Computed values

Ca$_2$MgZn$_3$ (No. 166) by PBEsol → c-axis resistivity scaling figure of merit (ρ$_{0λ}$) 10.85 10⁻¹⁶ Ω m²
SrMgIn$_3$ (No. 119) by PBEsol → c-axis resistivity scaling figure of merit (ρ$_{0λ}$) 40.62 10⁻¹⁶ Ω m²
PtCuAl$_2$ (No. 187) by r²SCAN → c-axis resistivity scaling figure of merit (ρ$_{0λ}$) 10.03 10⁻¹⁶ Ω m²
ZrCoGe$_2$Si$_2$ (No. 160), same cell size and shape as TiCoGe$_2$Si$_2$ by PBEsol → c-axis resistivity scaling figure of merit (ρ$_{0λ}$) 15.59 10⁻¹⁶ Ω m²
Ta$_4$ZrRh (No. 123) by PBEsol (remark: doubtful) → c-axis resistivity scaling figure of merit (ρ$_{0λ}$) 11.72 10⁻¹⁶ Ω m²
SrW$_2$Si$_2$C (No. 123) by r²SCAN → c-axis resistivity scaling figure of merit (ρ$_{0λ}$) 38.08 10⁻¹⁶ Ω m²
SrMgAuGa (R3m) by r²SCAN → c-axis resistivity scaling figure of merit (ρ$_{0λ}$) 31.91 10⁻¹⁶ Ω m²
bcc V, +1.5% [111] uniaxial strain by BLYP → c-axis resistivity scaling figure of merit (ρ$_{0λ}$) 3.408 10⁻¹⁶ Ω m², E$_{strain}$ 0.229 meV/atom, longitudinal stress in uniaxial tension (+) or compression (−) 0.420 GPa
LuCuAl (No. 186), same cell size and shape as LuCuSn by r²SCAN → c-axis resistivity scaling figure of merit (ρ$_{0λ}$) 7.578 10⁻¹⁶ Ω m²
PdCuGa$_4$ (No. 123) by r²SCAN → c-axis resistivity scaling figure of merit (ρ$_{0λ}$) 10.51 10⁻¹⁶ Ω m²
SrZn$_2$SnSi (No. 107), same cell size and shape as SrZn$_2$GaSi by r²SCAN → c-axis resistivity scaling figure of merit (ρ$_{0λ}$) 44.35 10⁻¹⁶ Ω m²
CaY$_2$SbN (No. 123) by r²SCAN → c-axis resistivity scaling figure of merit (ρ$_{0λ}$) 13.46 10⁻¹⁶ Ω m²
YRh$_2$Zn$_3$ (No. 191) by r²SCAN → c-axis resistivity scaling figure of merit (ρ$_{0λ}$) 8.782 10⁻¹⁶ Ω m²
AgLaSn (No. 194), same cell size and shape as MgLaSn by r²SCAN → c-axis resistivity scaling figure of merit (ρ$_{0λ}$) 53.52 10⁻¹⁶ Ω m²
Ca3In2Al (P4/mmm) by r²SCAN → c-axis resistivity scaling figure of merit (ρ$_{0λ}$) 13.50 10⁻¹⁶ Ω m²
AgPt (P4/mmm), 1 + 1 superlattice by optB86b-vdW → c-axis resistivity scaling figure of merit (ρ$_{0λ}$) 16.58 10⁻¹⁶ Ω m²
TiRuGe (No. 194) by PBEsol → c-axis resistivity scaling figure of merit (ρ$_{0λ}$) 5.963 10⁻¹⁶ Ω m², Hill-averaged Poisson ratio 0.397, v$_L$ (polycrystal) 5.516 km s⁻¹, v$_t$ (polycrystal) 2.282 km s⁻¹, elastic-constant Debye temperature T$_D$ 317.4 K
GaSi$_5$ (No. 164) by r²SCAN → c-axis resistivity scaling figure of merit (ρ$_{0λ}$) 5.623 10⁻¹⁶ Ω m²
ScNb$_2$Si (No. 123), same cell size and shape as ScNb$_2$Al by r²SCAN → c-axis resistivity scaling figure of merit (ρ$_{0λ}$) 14.03 10⁻¹⁶ Ω m²
Hf$_4$GeSi (No. 97) by r²SCAN → c-axis resistivity scaling figure of merit (ρ$_{0λ}$) 11.85 10⁻¹⁶ Ω m²
Zr$_2$Ni$_2$GeSi (No. 99) by r²SCAN → c-axis resistivity scaling figure of merit (ρ$_{0λ}$) 40.39 10⁻¹⁶ Ω m²
Cu2In (R3m), on the lattice of Ag2In by PBEsol → c-axis resistivity scaling figure of merit (ρ$_{0λ}$) 9.847 10⁻¹⁶ Ω m²
SrPdIrGe$_2$ (No. 119) by r²SCAN → c-axis resistivity scaling figure of merit (ρ$_{0λ}$) 23.73 10⁻¹⁶ Ω m²
GeCu (No. 194) by PBEsol → c-axis resistivity scaling figure of merit (ρ$_{0λ}$) 8.680 10⁻¹⁶ Ω m²